quartz (O₂Si) (space group P3₂21, trigonal), B_{Si}-Mg_{Si} associate, most stable configuration of each charge state / DFT-HSE06 (remark: the supercell may bias an open shell's anisotropy; not checked against measurements) / linear strain dependence of the formation energy under in-plane biaxial tension on (001), defect charge -2, Fermi level pinned at the valence band edge -32 meV/% / lowest slope of formation energy vs. tensile strain among defect orientations, uniaxial stress along [100], charge -2, Fermi level at the valence band maximum -46 meV/% / maximum strain derivative of the defect formation energy over orientations, uniaxial tension along [100], charge state -2, Fermi level at the VBM 29 meV/%